First-principles data

## an SnS-type monolayer of GeS, at -2% strain along the armchair axis with the other axis held, uniform polarization reversal at fixed lattice
DFT (PBEsol) results
remark: not checked against measurements
switching barrier Eb: 54.09 meV per 4-atom cell